DFT results

Q: What does DFT (PBEsol) give for tetragonal Pt6ReZn in #123?
A: The formation enthalpy is -0.20 eV per atom.

Task: estimate the PET-OMat-S (machine-learned potential) result for tetragonal Au2GeMnSe4 in #121.
Answer: formation enthalpy -0.15 eV per atom

Task: estimate the hybrid DFT (HSE06) result for tetragonal Ba4Hf3O11Ti in #99.
Answer: formation enthalpy -3.24 eV per atom

Task: estimate the PET-MAD-S 1.6+D3(BJ) (machine-learned potential) result for monoclinic Al4S3Se in #8.
Answer: formation enthalpy -1.00 eV per atom

Task: estimate the hybrid DFT (HSE06) result for orthorhombic AlAsB2N2 in #44 (remark: doubtful: it includes the strain energy of another functional's geometry).
Answer: formation enthalpy -0.52 eV per atom

Q: What does DFT (PBEsol) give for MgCdZnHgSe4 in Pmm2?
A: The formation enthalpy is -0.64 eV per atom.

Q: What does hybrid DFT (HSE06) give for tetragonal BiLa2N in #129 (remark: doubtful: it includes the strain energy of another functional's geometry)?
A: The formation enthalpy is -1.45 eV per atom.

Task: estimate the PET-OMAD-S (machine-learned potential) result for Ba4Ge in I4/m.
Answer: formation enthalpy -0.25 eV per atom

Task: estimate the WC result for rhombohedral F6InIr in #148 (remark: doubtful: it includes the strain energy of another functional's geometry).
Answer: formation enthalpy -1.84 eV per atom

Q: What does DFT (r2SCAN) give for orthorhombic O4ScW in #65?
A: The formation enthalpy is -2.85 eV per atom.

Task: estimate the DFT (r2SCAN) result for Ba2AlNbO6 in Fm-3m.
Answer: formation enthalpy -3.28 eV per atom

Task: estimate the hybrid DFT (HSE06) result for CaCu4In2Sn in R-3m.
Answer: formation enthalpy -0.08 eV per atom

Q: What does RPA@r2SCAN give for Rh2TiGe in Fm-3m?
A: The formation enthalpy is -0.68 eV per atom.

Task: estimate the DFT (LDA) result for trigonal CdSb2 in #164 (remark: doubtful: it includes the strain energy of another functional's geometry).
Answer: formation enthalpy 0.09 eV per atom

Q: What does MS2 give for orthorhombic B4GaIn in #71 (remark: doubtful: it includes the strain energy of another functional's geometry)?
A: The formation enthalpy is 0.40 eV per atom.

Task: estimate the hybrid DFT (HSE06) result for tetragonal Rh3W in #139.
Answer: formation enthalpy -0.32 eV per atom

Task: estimate the DFT (r2SCAN) result for trigonal Al5InP3Sb3 in #156.
Answer: formation enthalpy -0.35 eV per atom

Q: What does DFT (PBEsol) give for Co4PtFe4 in I4/mmm?
A: The formation enthalpy is 0.01 eV per atom.

Q: What does BLYP give for orthorhombic Ge2Ru4Si2TiZr2 in #71 (remark: doubtful: it includes the strain energy of another functional's geometry)?
A: The formation enthalpy is -0.49 eV per atom.

Q: What does PET-OMat-S (machine-learned potential) give for ScNi2B2C in I4/mmm?
A: The formation enthalpy is -0.49 eV per atom.

Q: What does WC give for CaAuBi in P63/mmc?
A: The formation enthalpy is -0.67 eV per atom.

Task: estimate the DFT (LDA) result for FePt3Zn2 in P4/mmm (remark: doubtful: it includes the strain energy of another functional's geometry).
Answer: formation enthalpy -0.32 eV per atom

Task: estimate the DFT (PBEsol) result for orthorhombic NiSi3V in #65.
Answer: formation enthalpy -0.18 eV per atom

Q: What does optB88-vdW give for SrCdF4 in I41/a (remark: doubtful: it includes the strain energy of another functional's geometry)?
A: The formation enthalpy is -3.39 eV per atom.